First-principles data

Fe$_{2}$O$_{2}$(TeO$_{3}$) (space group P2$_{1}$/c), (110) face | r²SCAN+U | surface energy 0.8 J/m²
MnSc2S4 (space group Fd-3m), (100) surface | r2SCAN (remark: may be polar) | surface energy 0.8 J/m²
CaNiGa$_{2}$ (130) surface (space group Cmcm), no spin | r2SCAN | surface energy 1.1 J/m²
Pa$_{2}$Os (312) surface (space group I4/mcm) | r²SCAN+rVV10 | surface energy 2.0 J/m²
LiBa3Ir2O9 (space group P63/mmc), (0001) surface | r2SCAN | surface energy 0.6 J/m²
Y$_{2}$NiIn$_{2}$Sn$_{4}$ (151) surface (space group Cmmm), no spin | r2SCAN | surface energy 0.9 J/m²
Pd$_{3}$Au$_{2}$H (071) surface (space group Imm2) | r2SCAN | surface energy 1.2 J/m²
Ag$_{2}$TeS$_{3}$ (11$\bar{2}$) surface (space group Cc) | r²SCAN+rVV10 | surface energy 0.4 J/m²